DFT results

DFT-HSE06 run on Ga₂Al₄N₃P₃ (space group P3m1), neutral Cu interstitial defect, 48 atoms per supercell, pure elements as reference (remark: doubtful: it includes the strain energy of another functional's geometry) finished: E_form = 2.27 eV
DFT-PBEsol run on Mg₂CdZnO₄ (space group Cm), neutral Cd antisite on the Zn site, 32 atoms per supercell, pure elements as reference finished: E_form = 1.11 eV
DFT-PBEsol run on Ba₂Cu₂SSe₂ (space group C2/m), Pb on the Cu site, 1 out of 8 (remark: doubtful) finished: ΔE_sub = 1.21 eV
DFT-r2SCAN run on Sc₅InN₆ (space group Pmmm), neutral interstitial N, supercell size: 48 atoms finished: maximum displacement of a host atom from its unrelaxed position = 0.633 Å
DFT-PBEsol run on ZrNi₆Ge₆ (space group P3̄1m), Ga on the Ge site (site 2 of 3), 1 out of 18 finished: density of states within about 0.4 eV of the Fermi energy = 0.641 states/eV per atom
HSEsol run on InAuNiSn (space group C2/m), (010) face, t_film = 10.3 Å finished: calculated Eg = 0.00 eV
PET-OMAD-S (machine-learned potential) run on BeGeN₂ (space group I4̄2d), (110) face, t_film = 7.4 Å finished: E_surf = 2.22 J/m^2
rev-vdW-DF2 run on Ta₂Mo (space group I4/mmm), neutral Mo vacancy, 27-atom cell, Ta-rich growth conditions (remark: doubtful: it includes the strain energy of another functional's geometry) finished: E_form = 2.60 eV
DFT-HSE06 run on YRh₂Sn (space group P6₃/mmc), (101̄0) face, t_film = 7.7 Å finished: calculated Eg = 0.00 eV
r2SCAN+rVV10 run on Ni3Cu4 (space group C2/m), (001) surface, 10.4 Å film finished: electron work function = 4.45 eV
DFT-HSE06 run on RbBe₄As₃ (space group P4/mmm), neutral Be vacancy, 32 atoms per supercell, pure elements as reference (remark: doubtful: it includes the strain energy of another functional's geometry) finished: E_form = 1.44 eV
DFT-r2SCAN run on V₂Ru (space group I4/mmm), Pd on the Ru site, 1 out of 9 finished: ΔE_sub = 1.35 eV
DFT-PBEsol run on Al₂PAs (space group R3̄m) finished: elastic modulus C33 = 148.1 GPa, elastic modulus C44 = 59.35 GPa, Poisson's ratio (Voigt–Reuss–Hill average) = 0.280
DFT-PBEsol run on TiTa2Ge6 (space group C222) finished: B0 = 155 GPa
DFT-HSE06 run on dicobalt germanide (space group P4/nmm) finished: density of states within about 0.4 eV of the Fermi energy = 0.307 states/eV per atom, spin polarisation in the vicinity of the Fermi level = 6.40 %, largest atomic spin magnetic moment = 1.924 μ_B
HISS run on Zr₂MoGe₂ (space group P4/mbm), Ti on the Zr site, 1 out of 12 finished: density of states within about 0.4 eV of the Fermi energy = 0.243 states/eV per atom
DFT-r2SCAN run on β-distrontium silicate, Mg on the Si site, 1 out of 4 finished: ΔE_sub = 7.39 eV
r2SCAN+rVV10 run on Ca2MnBr6 (space group P-31m), neutral Ar interstitial, 27-atom cell finished: net spin magnetic moment per cell = 15 μ_B, largest atomic spin magnetic moment = 4.571 μ_B
MACE-MPA-0 (machine-learned potential) run on niobium digermanide (space group P3₂12), Pt on the Ge site, 1 out of 18 finished: ΔE_sub = 0.12 eV
DFT-HSE06 run on TlAt (space group Fm-3m), (001) surface, 10.5 Å film finished: calculated Eg = 2.58 eV
r2SCAN+SOC run on Ta₇GeCo₄ (space group Cm), intermediate defect pair finished: E(pair) − E(isolated defects) = -0.266 eV
DFT-r2SCAN run on Ti₃TaAl₄ (space group P4/mmm), Ga on the Al site (next to 4 Al and 8 Ti), 1 out of 16 finished: lattice parameter a = 2.810 Å, lattice constant c = 16.34 Å, average bond length at the dopant site (12 nearest neighbors) = 2.817 Å, relative change in volume per atom = -0.242 %
DFT-PBEsol run on elemental ruthenium (space group R3̄m), (0001) face, t_film = 10.7 Å finished: density of states within about 0.2 eV of the Fermi energy = 1.058 states/eV per atom
optB88-vdW run on Pt2Sn3 (space group P63/mmc), Al substituting for Sn (10-fold site), 4.17% Al finished: density of states within about 0.4 eV of the Fermi energy = 0.328 states/eV per atom